rhombohedral Al8Mn5, Sb_Al (next to 7 Al and 5 Mn), 1 out of 16; PBEsol+DMFT; largest lasting moment of a d shell in the paramagnet 2.056 μB; largest instantaneous moment of a d shell 2.744 μB
FeGa4In4Ru3 [Imm2, #44]; PBEsol+DMFT; largest lasting moment of a d shell in the paramagnet 1.106 μB; largest instantaneous moment of a d shell 1.972 μB; mass enhancement of the quasiparticles 1.970
D019 Fe3Ge [P63/mmc, #194]; PBEsol+DMFT; largest lasting moment of a d shell in the paramagnet 1.580 μB; largest instantaneous moment of a d shell 2.241 μB
Sb3Se8V [R-3m, #166]; PBEsol+DMFT; largest lasting moment of a d shell in the paramagnet 1.716 μB; largest instantaneous moment of a d shell 2.348 μB